Calculated properties

With GFN1-xTB (tight binding), we obtain for ordered W$_{0.5}$Mo$_{0.5}$S$_{0.75}$Se$_{1.25}$ (P3m1) a hole effective mass (harmonic mean over directions) of 0.839 m0.